Formula & Space group & System & Theory & Remark & Result & experiment \\
\hline
Sc$_2$PSe & P4/mmm, no. 123 & - & r²SCAN & - & cell volume per atom 19.5 Å³/atom & - \\
Ge$_2$Nb$_2$O$_7$ & C2/m, no. 12 & - & HSE06 & - & calculated E$_g$ 2.83 eV & - \\
La$_2$Ag$_2$O$_5$ & C2/m, no. 12 & (100)-plane biaxial strain: -4.5%, cell clamped out of plane & optB88-vdW & - & calculated E$_g$ 0.00 eV & - \\
SnGe$_5$Se$_5$Te & P3m1, no. 156 & - & PBEsol & - & enthalpy of formation -0.25 eV per atom & - \\
fluorite-type SrCl$_2$ & - & - & r2SCAN50 & - & calculated E$_g$ 9.39 eV & band gap = 7.5 eV \\
HfZr3Cl8 & R3m & - & PET-OMat-S+D3(BJ) (machine-learned potential) & - & C$_{44}$ 9.35 GPa; highest Γ-point phonon frequency of the simulation cell 332.2 1/cm; energy of mixing ΔE$_{mix}$ (reference states: ZrCl$_2$ and HfCl$_2$, both in space group R3m) 0.275 meV per atom; Poisson's ratio from the Hill-averaged bulk and shear moduli 0.228 & - \\
TiAuAl & F-43m, no. 216 & - & PET-OMAD-S (machine-learned potential) & - & lowest optical phonon frequency at Γ (imaginary shown as negative) 227.5 1/cm & - \\
Sc$_2$TiN$_3$ & I4/mmm, no. 139 & - & LDA & - & D(E) averaged from about 0.2 eV below to about 0.2 eV above E$_F$ 0.224 states/eV per atom & - \\
hcp Sc & P63/mmc & - & r²SCAN & - & electron-phonon resistivity at 300 K 57.0 μΩ·cm & resistivity = 61 μΩ cm (hcp) \\
Ti2NbIr & P42/mmc & - & LDA & - & D(E) averaged from about 0.2 eV below to about 0.2 eV above E$_F$ 1.110 states/eV per atom & - \\
La$_3$P$_2$S & Immm, no. 71 & - & PBEsol & - & lowest optical phonon frequency at Γ (imaginary shown as negative) 104.3 1/cm & - \\
SrNiCl$_6$ & R-3m, no. 166 & - & PBEsol & doubtful: the gap is so narrow that the bands may be crossed or inverted & calculated smallest direct gap 0.062 eV & - \\
HfAgZn$_2$ & Fm-3m, no. 225 & - & r²SCAN & - & cell volume per atom 16.3 Å³/atom & - \\
BaPdCuGa & R3m, no. 160 & - & r²SCAN & - & cell length a 4.389 angstrom; lattice constant c 16.79 angstrom; density 6.704 g/cc; average nearest-neighbor distance 2.703 angstrom & - \\
Ge3SiO8 & Cmmm & - & r²SCAN & without LO-TO splitting & maximum zone-center phonon frequency (no LO-TO splitting) 880 1/cm & - \\
TiWS2Te2 & P-6m2 & -2% uniaxial strain along [11-20] & r2SCAN+rVV10 & - & lowest optical phonon frequency at Γ (imaginary shown as negative) 27.67 1/cm & - \\
Ti$_3$PtZn$_2$ & P4mm, no. 99 & - & r²SCAN & - & enthalpy of formation -0.47 eV per atom & - \\
Au$_3$Zn & Pm-3m, no. 221 & - & r²SCAN & - & enthalpy of formation -0.12 eV per atom & - \\
CaAl$_2$Ga$_2$O$_7$ & P-1, no. 2 & - & r2SCAN+D3(BJ)-ATM & doubtful: it includes the strain energy of another functional's geometry & enthalpy of formation -2.83 eV per atom & - \\
Sr$_4$Te$_3$ & R-3m, no. 166 & under an applied pressure of 0.5 GPa & PET-OMat-S+D3(BJ) (machine-learned potential) & without LO-TO splitting & maximum zone-center phonon frequency (no LO-TO splitting) 152 1/cm & - \\
BaCa2PAs & P4mm & - & r²SCAN & - & density 2.952 g/cc; average nearest-neighbor distance 2.867 angstrom; cell length a 5.028 angstrom; lattice constant c 7.197 angstrom; average distance from the As site to its 4 nearest neighbors 3.052 angstrom & - \\
Gd3Cu2AgO6 & C2/m & - & HSE06 & - & polycrystalline longitudinal sound velocity 4.888 km/s; polycrystalline transverse sound velocity 2.241 km/s; Debye temperature from elastic constants 295.2 K & - \\
Ba2SnMnO6 & Fm-3m & - & HSE06 & not the ground state & largest atomic spin magnetic moment 2.764 Bohr magnetons & - \\
KTlPdClBr$_3$ & Pm, no. 6 & - & LDA & - & calculated E$_g$ 0.76 eV & - \\